Simulation summary

Ru3ZrO8 (Immm, No. 71), double counting: following, kelvin: 600, wavelength: 633 by r2SCAN+DMFT at 600 K with no U on the anions, paramagnetic, from the conductivity under 0.5 eV => plasma energy of the conductivity under 0.5 eV by DMFT 3.48 eV